First-principles data

1. (102)-oriented tetragonal Cu4TiS4 surface (space group I-42m), Cu4TiS4-terminated, with Cu4TiS4 beneath: r²SCAN surface energy 0.8 J/m²
2. (110)-oriented tetragonal Pr2Pd2In surface (space group P4/mbm), terminated by a half layer of Pr, with 2 In beneath and, on the other side, terminated by a half layer of Pr, with Pd beneath: r²SCAN mean surface energy 1.18 J/m², mean tensile surface stress averaged over directions 0.8 N/m
3. (001)-oriented tetragonal Y14ScIn surface (space group P4/mmm), terminated by 4 Y, with 4 Y and 4 Y beneath: r²SCAN work function 3.2 eV
4. cubic ordered In0.75Ga0.25P (space group P-43m), H_{i}, under the most favorable growth conditions for the defect: r2SCAN with HSE06 band edges formation energy with Fermi level in mid gap 1.64 eV